Simulation summary

1. orthorhombic V2TaSi6(001) slab (space group C222, No. 21), 19.2 Å thick film: r2SCAN meta-GGA specific surface energy 2.3 J/m^2
2. cubic SnHfMg4O8 (space group F-43m, No. 216), bismuth substitutional on tin, 1 of 4 replaced: GGA-PBEsol calculated widest band gap in the vicinity of the Fermi level 1.459 eV, calculated ε(lowest unoccupied) − ε(highest occupied) 0.028 eV